{"compound": "HgAl2Se4", "space_group": "I-42m, #121", "method": "hybrid DFT (HSE06)", "calculated VBM–CBM gap [eV]": 2.2}